DFT results

HISS run on B3N2As (P3m1), under 8 GPa pressure finished: density of states within about 0.2 eV of the Fermi level = 0.046 states/eV per atom
GAM run on Ta3B4 (Immm) finished: density of states within about 0.4 eV of the Fermi level = 0.253 states/eV per atom
r2SCANh run on dolomite-type BaB2SnO6 finished: theoretical band gap = 5.6 eV
DFT (PBEsol) run on MgCdHgS3 (Cm) finished: theoretical band gap = 1.1 eV
HISS run on Ta2MoVS8 (Pmm2) finished: theoretical band gap = 0.0 eV
DFT (PBEsol) run on Mg4RhCu3 (P4/mmm) (remark: without LO-TO splitting) finished: highest zone-center phonon = 307 cm⁻¹
HSE06 hybrid DFT run on Sc2HfAu (P4/mmm) (remark: without LO-TO splitting) finished: highest zone-center phonon = 218 cm⁻¹
r2SCAN meta-GGA run on Zr3Ti3Ga2P (P-62m) finished: volume = 18 Å³ per atom
optB88-vdW run on CaVB4 (P6/mmm) finished: density of states within about 0.2 eV of the Fermi level = 0.409 states/eV per atom
DFT (PBEsol) run on ScInCaSe3 (Cmcm) finished: volume = 26 Å³ per atom
WC run on HfVGa (P4/nmm) finished: density of states within about 0.4 eV of the Fermi level = 0.854 states/eV per atom
r2SCAN meta-GGA run on Ba2SnPbO6 (C2/m) (remark: without LO-TO splitting) finished: highest zone-center phonon = 691 cm⁻¹
DFT (PBEsol) run on TiCu4Al (Cmmm) finished: volume = 13 Å³ per atom
r2SCAN+D3(BJ)-ATM run on LaBiInS4Cl (Cm) (remark: doubtful: it includes the strain energy of another functional's geometry) finished: energy of mixing from Bi2InS4Cl and La2InS4Cl in the C2/m structure = -14.31 meV/atom
r2SCAN meta-GGA run on beta-tin nitride (remark: doubtful: two programs disagree under PBEsol) finished: formation energy = 0.2 eV per atom
PET-MAD-S 1.6 (machine-learned potential) run on Ti2N2O (I4/mmm) finished: bulk modulus = 162 GPa
DFT (PBEsol) run on Ta8Al2SiGe (P422) finished: longitudinal speed of sound in a polycrystal = 5.210 km/s, transverse speed of sound in a polycrystal = 2.989 km/s, elastic Debye temperature = 388.7 K
PBEsol+DMFT run on SrNi2Si2 (I4/mmm), -3.6% biaxial strain in the (001) plane finished: largest lasting moment of a d shell in the paramagnet = 0.055 μB, largest instantaneous moment of a d shell = 0.972 μB, mass enhancement of the quasiparticles = 1.144
r2SCAN+D3(BJ)-ATM run on Y2LuAlO6 (R-3) finished: mean electronic relative permittivity = 3.986, long-wavelength refractive index (mean over directions) = 1.997, birefringence (extraordinary less ordinary index) = -0.133
DFT (PBEsol) run on PdAuCu (I4mm) finished: elastic constant C13 = 177.0 GPa, elastic constant C33 = 193.2 GPa, elastic constant C44 = 93.32 GPa, Drude plasma energy (mean over directions) = 6.610 eV, Drude plasma energy (in the basal plane) = 6.630 eV, Drude plasma energy (along c) = 6.569 eV
DFT (PBEsol) run on barium oxide (P42/mnm) finished: static dielectric constant = 9; vs lab value: BaO (cubic): static permittivity 34 (at 1 MHz)
PET-MAD-S 1.6 (machine-learned potential) run on Sn5Ge2Si3 (R3m) finished: volume = 28 Å³ per atom
SevenNet-l3i5 (machine-learned potential) run on In2Al2GaN4As (Imm2) finished: formation energy = -0.4 eV per atom
DFT (PBEsol) run on Al4NPAs2 (P-42m), -2% isotropic strain within the (001) plane finished: density of states within about 0.2 eV of the Fermi level = 0.058 states/eV per atom, energy relative to the unstrained cell = 6.696 meV/atom, mean in-plane stress, positive in tension = -2.941 GPa
SevenNet-l3i5 (machine-learned potential) run on tin dioxide (Cc) finished: formation energy = -1.3 eV per atom; vs lab value: SnO2 (P42/mnm): formation enthalpy -577.6 kJ/mol, or -1.995 eV/atom (298 K)
rMS-RPBEl run on Ti3Ni (P4/mmm) finished: density of states within about 0.2 eV of the Fermi level = 1.163 states/eV per atom, mean Fermi velocity = 2.245 10⁵ m/s
DFT (PBEsol) run on AgBi3Se6 (P-1) finished: bulk modulus = 37 GPa
LC-ωPBE run on Mo2SSe2Te (R3m), -2.4% biaxial strain in the (0001) plane finished: theoretical smallest direct gap = 4.855 eV
r2SCAN meta-GGA run on thiogallate-type cadmium thioaluminate finished: static dielectric constant = 8
optB88-vdW run on ditantalum silicide (I4/mcm) (remark: without LO-TO splitting) finished: highest zone-center phonon = 410 cm⁻¹
M05-2X run on beta-strontium cyanamide finished: theoretical smallest direct gap = 7.671 eV
SevenNet-0 (machine-learned potential) run on Ni3In2Te2 (R-3m) finished: bulk modulus = 54 GPa